Formula  Symmetry  Case  Method  Remark  E_surf [J/m2]
WCoP2(11-20) surface  P6_3/mmc  thickness t = 6.5 Å  optB86b-vdW  doubtful: it includes the strain energy of another functional's geometry  2.6